DFT results

We ran DFT-PBEsol on Pd2In3 (P-3m1, trigonal) and found that its density of states within about 0.4 eV of the Fermi level is 0.270 states/eV per atom.
We ran DFT-HSE06 on a V_Ge^{×} center (next to 2 Ge, 2 Si, 7 Ti and 1 W) in WTi7Si5Ge3 (Pm, monoclinic) (supercell size: 32 atoms, reference: pure elements) (remark: doubtful: it includes the strain energy of another functional's geometry) and found that its formation energy is 2.00 eV.
When a Sn_Ga center (site 1 of 2) in Ga2PbBr6 (R3, rhombohedral) (site fraction 1/8) is calculated with r2SCAN+D3(BJ), the computed widest gap near the Fermi level is 1.766 eV and the computed gap between filled and empty levels is 0.815 eV.
When a (001)-oriented Pd6CuGa5 surface (P2/m, monoclinic) (film thickness 12.3 Å) is calculated with DFT-r2SCAN, the work function is 4.75 eV.
When a (10-11)-oriented MnPt2Sn4 surface (R-3m, rhombohedral) (film thickness 11.1 Å) is calculated with DFT (LDA), the work function is 4.34 eV.
We ran r2SCAN+D3(BJ)-ATM on PdSi7O16 (P1, triclinic) (middle pair) and found that its net spin moment of the cell is 2 μB and its largest spin moment on one atom is 0.749 μB.
We ran DFT-r2SCAN on RuZn4 (I4/m, tetragonal) and found that its lattice constant a is 6.294 Å, its lattice constant c is 3.439 Å, its density is 8.837 g/cm³, its mean distance to the nearest neighbour is 2.593 Å and its shortest distance between two atoms is 2.586 Å.
When CaMgYZn (F-43m, cubic) is calculated with DFT-PBEsol, the lowest optical phonon at the zone centre (negative if imaginary) is 95.00 cm⁻¹.
We ran DFT-HSE06 on CsThS2F (P21/m) and found that its computed smallest direct gap is 3.958 eV.
We ran MACE-MPA-0 (machine-learned potential) on Ti8Pd2CoCu (C2/m, monoclinic) and found that its formation energy is -0.30 eV/atom.
We ran DFT-HSE06 on AlGaSb2O8 (Cm, monoclinic) and found that its mean distance from Ga to its 6 nearest neighbours is 1.992 Å and its mean distance from Al to its 6 nearest neighbours is 1.945 Å.
We ran WC on Nb3Te (Pm-3n, cubic) and found that its density of states within about 0.4 eV of the Fermi level is 0.528 states/eV per atom.